First-principles data

1. InGaZnO<sub>4</sub> (amorphous), O atom (bonded to 1 In, 1 Ga and 1 Zn; 2.87 Å from the defect) at an O vacancy (charge 0; the missing O was bonded to 1 Ga and 2 Zn; nearest metals Ga at 1.5 Å, Zn at 1.5 Å, Zn at 2.2 Å, Ga at 3.2 Å and Ga at 3.6 Å): r²SCAN (remark: such values missed their lab check; a learned potential made the glass) C_Q(¹⁷O) 5.18 MHz, electric field gradient asymmetry parameter 0.15